Calculated properties

Compound	System	Method	Remark	Core-level Al 2p3/2 binding-energy shift (relative to the substrate's own line) [eV]	Initial-state part of the Al 2p3/2 shift (relative to the substrate's own line) [eV]	Final-state (screening) part of the Al 2p3/2 shift (relative to the substrate's own line) [eV]
amorphous Al2O3 with 7.2 F per nm²	surface Al atom (bonded to F and 4 O, and to F of the adsorbate; 1.7 Å below the adsorbate-free surface's top heavy atom) beside intact adsorbed HF, coverage 0.90 per nm²	r2SCAN ΔSCF on r2SCAN+rVV10 geometries	its lab check passed, but had no case like this; one small patch, and a learned potential made the glass; the surface is metastable, as it has a lower form; at best metastable, as a reacted form is lower; a bond of the surface opens	0.95	0.63	0.32